{"compound": "SnSi₇ (tin silicide)", "space_group": "R3, No. 146", "system": "with the lattice vectors of GeSi₇", "method": "PBE", "mean distance to the nearest neighbour [Å]": 2.362, "mean distance from the Sn site to its 4 nearest neighbours [Å]": 2.586}
{"compound": "germanium telluride", "space_group": "P6₃/mmc, No. 194", "system": "with the lattice vectors of SnTe", "method": "r2SCAN", "mean distance to the nearest neighbour [Å]": 3.117, "mean distance from the Ge site to its 5 nearest neighbours [Å]": 3.154}
{"compound": "Ge2SeTe", "space_group": "Cm", "system": "+3.6% shear strain between [100] and [010]", "method": "r2SCAN", "mean distance to the nearest neighbour [Å]": 2.653, "shortest distance from Se to its first shell of neighbours [Å]": 2.604, "longest distance from Se to its first shell of neighbours [Å]": 3.306}
{"compound": "SnSi₇C₅Ge₃", "space_group": "Pm, No. 6", "system": "+1.5% biaxial strain parallel to (010), zero out-of-plane strain", "method": "PBEsol", "mean distance to the nearest neighbour [Å]": 2.024, "shortest distance from Ge to its first shell of neighbours [Å]": 2.292, "longest distance from Ge to its first shell of neighbours [Å]": 2.637}
{"compound": "chlorargyrite (silver chloride)", "system": "[110]–[001] shear strain: +1.12%", "method": "PBE", "mean distance to the nearest neighbour [Å]": 2.805, "shortest distance from Cl to its first shell of neighbours [Å]": 2.805, "longest distance from Cl to its first shell of neighbours [Å]": 2.805}
{"compound": "MoWO₄ (molybdenum tungsten oxide)", "space_group": "Pc, No. 7", "system": "with the lattice vectors of HfWO₄", "method": "PBE", "mean distance to the nearest neighbour [Å]": 2.051, "mean distance from the Mo site to its 7 nearest neighbours [Å]": 2.137}
{"compound": "TiZrN₂ (titanium zirconium nitride)", "space_group": "P-6m2, No. 187", "system": "with the lattice vectors of HfZrN₂", "method": "PBEsol", "mean distance to the nearest neighbour [Å]": 2.268, "mean distance from the Ti site to its 6 nearest neighbours [Å]": 2.243}
{"compound": "Zr₆NiTe₂ (zirconium nickel telluride)", "space_group": "P-62m, No. 189", "system": "-2.4% biaxial strain parallel to (10-10), zero out-of-plane strain", "method": "LDA", "mean distance to the nearest neighbour [Å]": 2.725, "shortest distance from Ni to its first shell of neighbours [Å]": 2.524, "longest distance from Ni to its first shell of neighbours [Å]": 2.539}